Simulation summary

formula	space group	case	method	remark	result
Ga$_{2}$O$_{3}$ in the amorphous phase	-	O vacancy holding one H (charge 0; as H on metal; the missing O was bonded to 3 Ga; nearest metals Ga at 1.9 Å, Ga at 2.0 Å, Ga at 2.4 Å, Ga at 3.4 Å and Ga at 3.6 Å)	LAK on r²SCAN geometries	not checked against measurements; a learned potential made the glass; it may ionize in a larger cell; this form is never the stable one in HSE06	RMS field spread σ$_{B}$ of the whole In, Ga and H EPR hyperfine pattern about its center of gravity 189.4 mT; RMS field spread σ$_{B}$ of the whole In, Ga and H EPR hyperfine pattern about its center of gravity (largest single-nucleus contribution excluded) 53.3 mT; spin participation ratio (as a fraction of a cell of about 180 atoms) 0.028
dissociative (e,2e) reaction of gas-phase AlH$_{2}$(SiH$_{3}$) leading to neutral AlH(SiH$_{3}$) and the H⁺ ion	-	-	B2GP-PLYP-D3(BJ)//ωB97X-D3(BJ)	not checked against measurements	reaction threshold energy from thermochemistry at 0 K 16.99 eV
wet-etch step in which aqueous F⁻ together with NH$_{4}$⁺ breaks the Si-Ge bond of SiH$_{2}$(GeH$_{3}$)-GeH$_{3}$ (cluster model for SiGe)	-	3 further explicit waters, etchant at 1 mol/L, its parts already together, direct path with no adduct	B3LYP-D4/C-PCM	this method missed its lab check; rough, as its top isn't a saddle; a lower path may exist; ωB97M-V's barriers for Ge and SiGe are far above those from measured etch rates	Gibbs free energy increase at 25 °C between the two points that define the ωB97M-V barrier 113.6 kJ mol⁻¹
bixbyite In2O3	Ia-3	Si on In's site next to interstitial O, in its lowest form at each charge	r2SCAN meta-GGA	the supercell may bias an open shell's anisotropy; not checked against measurements	lower bound over defect orientations of the formation energy change per unit tensile biaxial strain in the (001) plane, charge +2, Fermi level at VBM 12 meV/%; max. slope of formation energy vs. (001) biaxial tensile strain across orientational variants of the defect, q = +2, E$_{F}$ = VBM 65 meV/%; minimum ∂E$_{form}$/∂ε over orientations, uniaxial tension along [110] with lateral relaxation, charge state +2, Fermi level at E$_{v}$ -81 meV/%; formation energy change per unit tensile strain under [110] uniaxial stress, highest value over orientations, q = +2, E$_{F}$ at the valence band maximum 94 meV/%
wurtzite zinc monoxide	-	aluminum replacing zinc (AlZn), charge +1, atom: O with 1 Al at 1.79 Å and 3 Zn at 2.05 to 2.06 Å, 1.8 Å from the defect	r²SCAN ΔSCF	such values missed their lab check	E$_{B}$(O 1s) − E$_{B}$(O 1s, perfect crystal) 1.01 eV; initial-state component of the oxygen 1s XPS chemical shift, referenced to the defect-free host 0.76 eV; ΔE$_{B}$(O 1s) due to final-state effects (vs. the pristine host) 0.25 eV
adsorbed CH$_{3}$CHCH on Al/Ni-terminated NiAl(110)	-	-	r²SCAN+rVV10//rev-vdW-DF2	the same calculation in rev-vdW-DF2 missed its lab check	formation energy relative to CH$_{4}$(g) and H$_{2}$(g) 2.98 eV
MFM capacitor of tetragonal (P4mm) KNbO$_{3}$ (001) with its TiC(001) top and bottom electrodes shorted	-	16 cation planes thick, ending in NbO2 below and KO above, rock-salt TiC strained to fit the film, abrupt single-domain model, polarized toward the top interface	spin-polarized r²SCAN+rVV10 on geometries relaxed without spin	the same calculation in HSE06 missed its lab check; the electrode is strained by up to 8.1%; sensitive to the k-mesh; carriers spilled into the film in r2SCAN+rVV10, so barriers and fields reflect a pinned band edge, not the interface	electron injection barrier at the electrode from which the polarization points away 0.10 eV; Φ$_{n}$ (P pointing toward the interface) -0.53 eV; hole barrier height for polarization directed away from the interface 1.88 eV; hole SBH at the interface on the head side of the polarization vector 2.50 eV
gaseous PdCl	-	name: palladium monochloride	ωB97M-V//ωB97X-D3(BJ)	-	Pd 4d contribution to the orbital occupied by the extra electron at the optimized anion geometry 71 %; Cl 3p contribution to the orbital occupied by the extra electron at the optimized anion geometry 14 %; Pd 5s contribution to the orbital occupied by the extra electron at the optimized anion geometry 9 %; proportion of the added electron's orbital lying outside the occupied shells of the free atoms at the optimized anion geometry 6 %; r.m.s. radius of the attached electron's orbital in the geometry-optimised anion 1.5 Å
a-InGaZnO$_{4}$ model prepared by cooling at 270 K/ps	-	In atom (bonded to 4 O and 1 H; to 4 O without the defect; 1.97 Å from the defect) at an O vacancy holding two H (charge 0; as two H on metals; the missing O was bonded to 2 In and 2 Ga; nearest metals Ga at 1.8 Å, In at 2.1 Å, Ga at 2.4 Å, In at 2.5 Å and In at 3.6 Å)	r2SCAN meta-GGA	such values missed their lab check, which had only other elements; a learned potential made the glass	quadrupole coupling constant C_Q of ¹¹⁵In -82 MHz; electric-field-gradient (EFG) asymmetry η 0.64
Cu2O	Pn-3m	Si on O's site	G0W0@r²SCAN + r²SCAN relaxation energies	spin-orbit coupling matters here, and is left out; not converged with the cell's size; not checked against measurements	(+/0) level relative to the valence band maximum 0.29 eV
one N atom replacing one O atom in amorphous In-Zn oxide (In:Zn atomic ratio 2:1)	-	at an O site originally bonded to In at 2.09 Å, In at 2.09 Å, In at 2.12 Å	HISS	a learned potential made the glass; not checked against measurements, and a related check on crystals missed; one site in one model; includes a lasting rearrangement of the glass	reaction energy for filling the oxygen vacancy with ½N$_{2}$ (charge state 0 → -1, Fermi level at the CBM, negative if favorable) 1.21 eV; reaction energy for filling the oxygen vacancy with ½N$_{2}$ (charge state +2 → -1, Fermi level at the CBM, negative if favorable) 1.85 eV
Ni$_{2}$Si (dinickel silicide)	Pnma	silicon-site vacancy (VSi)	RPBE	the same calculation in r2SCAN missed its lab check on diffusion in compounds	b-axis migration barrier 1.85 eV; E$_{f}$ + E$_{m}$ for diffusion along [010], stoichiometric crystal at 300 °C 2.70 eV
wurtzite GaN	P63mc	Ru on Ga's site, charge +1, no free-carrier scattering, 1e20 defects/cm³	PBEsol (partly with r²SCAN force constants) + T-matrix and Boltzmann transport	the same calculation in r2SCAN missed its lab check on dopants that give free carriers; from a small supercell, whose images affect the defect strongly	mean rate of pure mass-difference scattering of phonons by defects at 1 THz 0.010 ns⁻¹; mean rate of pure mass-difference scattering of phonons by defects at 1.5 THz 0.057 ns⁻¹; mean rate of pure mass-difference scattering of phonons by defects at 2 THz 0.21 ns⁻¹; mean rate of pure mass-difference scattering of phonons by defects at 3 THz 1.8 ns⁻¹; mean rate of pure mass-difference scattering of phonons by defects at 4 THz 15 ns⁻¹; mean rate of pure mass-difference scattering of phonons by defects at 6 THz 12 ns⁻¹
a-InGaZnO (In:Ga:Zn = 2:1:1)	-	Zn atom (bonded to 4 O; 3.50 Å from the defect) at an O vacancy (charge +2; the missing O was bonded to 2 In, 1 Ga and 1 Zn; nearest metals Zn at 2.2 Å, Ga at 2.4 Å, In at 2.4 Å, In at 2.6 Å and Zn at 3.5 Å)	LAK on r²SCAN geometries	such values missed their lab check; a learned potential made the glass	⁶⁷Zn quadrupolar coupling constant C_Q 20.4 MHz
bare (0001)-oriented ruthenium surface	-	Cl atom (in Cl3OW; bonded to W, and to Ru of the surface) of reacted WOCl4 (split into Cl3OW (on Ru) and Cl (on Ru)), coverage 0.99 per nm²	r²SCAN+rVV10	other products may be lower	Cl-W bond distance 2.36 Å; interatomic distance of the Cl-Ru bond (adsorbate to substrate) 2.42 Å; height z (z = 0 at the top heavy atom of the adsorbate-free surface) 2.5 Å
single niobium adatom on suspended monolayer MoSe$_{2}$ (1H polytype) without defects	-	where it lands	r²SCAN+rVV10	-	Bader charge on the Nb atom 0.93 e; m$_{Hirshfeld}$(Nb) 2.80 Bohr magnetons; spin moment of the whole cell (N↑ − N↓) 5 Bohr magnetons; nearest-neighbour Nb–Se distance 2.50 Å; nearest-neighbour Nb–Mo distance 3.06 Å
gas-phase dissociative ionization e⁻ + AlH2(OEt) → AlH(OEt)⁺ + H + 2 e⁻	-	-	B2GP-PLYP-D3(BJ)//ωB97X-D3(BJ)	not checked against measurements	reaction threshold energy from thermochemistry at 0 K 10.20 eV
amorphous indium-gallium oxide (1:2 In:Ga)	-	Ga atom (bonded to 5 O; 3.72 Å from the defect) at an O vacancy holding one H (charge -1; as H on metal; the missing O was bonded to 2 In and 1 Ga; nearest metals Ga at 1.5 Å, In at 2.0 Å, In at 2.4 Å, Ga at 3.0 Å and Ga at 3.4 Å)	r2SCAN meta-GGA	such values missed their lab check; a learned potential made the glass; metals trap two of the electrons, and in HSE06 such forms are almost never as stable as charge +1	⁷¹Ga QCC (C_Q) 21.3 MHz; electric-field-gradient (EFG) asymmetry η 0.25
GaP	F-43m	in tension along [110], other stresses relaxed	RPBE	-	tensile Cauchy stress σ at a strain of 1% 1.24 GPa; tensile Cauchy stress σ at a strain of 2.5% 2.97 GPa; tensile Cauchy stress σ at a strain of 5% 5.56 GPa; tensile Cauchy stress σ at a strain of 7.5% 7.74 GPa; tensile Cauchy stress σ at a strain of 10% 9.59 GPa; tensile Cauchy stress σ at a strain of 12.5% 11.1 GPa
fluorinated α-Al$_{2}$O$_{3}$(0001), θ(F) = 10.2 nm⁻²	-	ligand transfer F* + Si(CH3)4 → CH3* + SiF(CH3)3, which hands CH3 to a top Al atom (originally bonded to 2 O and 2 F), 1.37 nm² cell	transition-state theory on HSE06-D3(BJ)//r²SCAN+rVV10	r2SCAN+rVV10 missed its lab check on barriers; a higher saddle may lie on the way; the starting site has a lower form	log10 k (k in s⁻¹) at 150 °C, starting from the adsorbed state 0.1; log10 k (k in s⁻¹) at 250 °C, starting from the adsorbed state 2.4; log10 k (k in s⁻¹) at 350 °C, starting from the adsorbed state 4.0
V_O near the SiO$_{2}$/Si(001) interface, model 2	-	1.4 Å into the amorphous SiO2 from interface 1, total charge 0, reaction: Si-Si + H2O → Si-OH + H-Si	RPBE	one path at one site in one model; the reactants have a lower arrangement; not checked against measurements	energy barrier from the initial state to the transition state 1.29 eV; energy difference between final and initial states, E$_{f}$ − E$_{i}$ -0.81 eV
Si(100)-(2×1), with one OH and one H on each dimer, and every OH on the same side of the row	-	reaction O-H* + MgCp2 → O-Mg(C5H5)* + CpH (first ligand exchange), 1.18 nm² cell	transition-state theory on rev-vdW-DF2//r²SCAN+rVV10	r2SCAN+rVV10 missed its lab check on barriers; a higher saddle may lie on the way	log10 k for the surface reaction of the adsorbed reactant (k in s⁻¹, 100 °C) 11.2; log10 k for the surface reaction of the adsorbed reactant (k in s⁻¹, 200 °C) 11.6; log10 k for the surface reaction of the adsorbed reactant (k in s⁻¹, 300 °C) 11.8; log10 k for the surface reaction of the adsorbed reactant (k in s⁻¹, 400 °C) 12.0
layered hexagonal polymorph of AlN (kept unbuckled) containing 4.17% hafnium in its cation sublattice and 4.17% carbon in its anion sublattice	-	stress-free, one quasi-random Al46Hf2C2N46 cell	r²SCAN+rVV10	-	volume per cation 19.89 Å³; c/a axial ratio 1.265
one F atom replacing one O atom in amorphous In-Ga oxide (In:Ga atomic ratio 3:1)	-	at an O site originally bonded to Ga at 1.97 Å, In at 2.12 Å, In at 2.19 Å, In at 2.32 Å	r2SCAN meta-GGA	a learned potential made the glass; not checked against measurements; one site in one model	reaction energy for filling the oxygen vacancy with ½F$_{2}$ (charge state +2 → +1, Fermi level at the CBM, negative if favorable) -3.98 eV